PBEsol gives the (11-20) Ni2AsI surface (P-6m2) (thickness t = 3.7 Å) an electron work function of 4.69 eV.
vdW-DF-cx gives the (11-20) surface of Li2NbBiO6 (R-3) (7.8 Å film) (remark: doubtful: it includes the strain energy of another functional's geometry) a surface energy σ of 1.23 J m-2.
revPBE predicts that an O_N center (site 3 of 4) in InGa2N3 (R3) (16.7% O doping) has a calculated E_LUMO − E_HOMO of 0.000 eV.
PBEsol gives a (0001) film of Ti (about 12 Å thick, with Nb for the outermost Ti) a density of electronic states g(E) within roughly 0.2 eV on either side of the Fermi level of 1.753 states/eV per atom.